Computed values

Formula, Case, Theory, "R(S-Si) in the transition-state geometry, new bond [Å]", "R(H-Si) in the transition-state geometry, new bond [Å]", d(S–H) at the TS (bond cleaved) [Å], Lower bound on ν_imag at the transition state [cm-1]
clean Si(001)-2×1, "reaction H2S(g) → SH* + H* (dissociative adsorption) at facing atoms of two dimer rows (bare Si and bare Si), 2.36 nm² cell", r²SCAN+rVV10, 2.33, 2.02, 1.59, 685